formula; system; method; total (electronic + ionic) dielectric constant along a; total (electronic + ionic) dielectric constant along b; static permittivity ε_c
RP-phase Ba₅Hf₄O₁₃; stress-free, space group I4/mmm, the ideal Ruddlesden-Popper cell's axes a ≤ b, single domain at 0 K and fixed strain; r2SCAN+rVV10 with PBEsol's Born charges and ε∞; 32.9; 32.9; 24.9